Calculated properties

[HSE06 ΔSCF on r²SCAN+rVV10 geometries] amorphous SiO₂ bearing 4.1 silicon-bound CH₃ groups per square nanometer, C atom (in a molecule with no bond to the surface; bonded to 3 H and C) of intact adsorbed BuPO3H2, areal coverage of 0.69 per square nanometer (remark: not checked against measurements; one small patch, and a learned potential made the glass): core-level C 1s binding-energy shift (relative to C bonded to 3 H and C in gaseous BuPO3H2) = -1.02 eV